Simulation summary

When a neutral vacancy on the tantalum sublattice (site 3 of 3) in CrTa5 (Cmmm, no. 65) (24-atom cell) is calculated with r2SCAN, the density of states within about 0.4 eV of the Fermi level is 1.119 states/eV per atom.

When Zr substituting for Sn in ilmenite CdSnO3 (R-3) (25% Zr) is calculated with HSE06, the computed widest gap near the Fermi level is 3.203 eV and the computed gap between filled and empty levels is 3.203 eV. When undoped CdSnO3 (ilmenite, R-3) is measured, the band gap is 3.07 eV.

We ran PBEsol on B substituting for S in Sc4SbS2 (P21/m) (1 in 8) and found that its density of states within about 0.4 eV of the Fermi level is 0.596 states/eV per atom.

When tellurium-site sulfur (site 5 of 6) in CdMg3Te6Zn2 (P1, no. 1) (1 in 24) is calculated with LDA (remark: doubtful: it includes the strain energy of another functional's geometry), the substitution energy is -1.16 eV.

We ran HSE06 on BaS3Si (C2/m, no. 12) and found that its onset of strong absorption (10 per μm) is 4.630 eV, its reflectance at 589 nm is 14.19 %, its refractive index at 589 nm is 2.209, its extinction coefficient at 589 nm is 0.000, its refractive index at 193 nm is 2.663 and its extinction coefficient at 193 nm is 1.044.

We ran r2SCAN+SOC on a neutral Sc-on-Y antisite in YScSe2 (P-3m1) (36-atom cell) and found that its density of states within about 0.4 eV of the Fermi level is 0.616 states/eV per atom.

When Ba2SnZn (P2_1/m, no. 11) is calculated with PBEsol, the bulk modulus is 23 GPa.

When Cu3Ni2Pt (010) (Cm, no. 8) (3.9 Å film) is calculated with vdW-DF-C09 (remark: doubtful), the spin polarisation near the Fermi level is -44.17 %.

We ran rVV10 on a sheet of CaIMgSb (R-3m, no. 166) (2 layers) and found that its electron effective mass is 0.27 m_e.

We ran PBEsol on Cu2GaNi3 (100) (Cmmm, no. 65) (7.3 Å film) and found that its computed band gap is 0.00 eV.

We ran BLYP+D3 on ordered In0.6Al0.2Ga0.2Sb0.2As0.8 (Cm, no. 8) (remark: doubtful: it includes the strain energy of another functional's geometry) and found that its formation energy is -0.40 eV/atom.

When CrTi2 (101) (I4/mmm, no. 139) (8.7 Å film) is calculated with r2SCAN, the mean distance to the nearest neighbour is 2.450 Å, the distance between the film's outermost nuclei is 7.622 Å and the shortest distance between two atoms is 2.393 Å.

We ran HSE06 on arsenic-site silicon in AsNiPt5 (Pmmm, no. 47) (1 in 4) (remark: doubtful: it includes the strain energy of another functional's geometry) and found that its substitution energy is -2.18 eV.

When CGe6Si (010) (Cm, no. 8) (9.4 Å film) is calculated with optB88-vdW, the ionization potential is 4.30 eV.

We ran HSE06 on tantalum-site hafnium in Nb2Rh3Ta (P4/mmm, no. 123) (1 in 4) and found that its substitution energy is -0.14 eV.

We ran HSE06 on NiAlS2 (I-42d) and found that its magnetic moment is 0.25 μB/atom.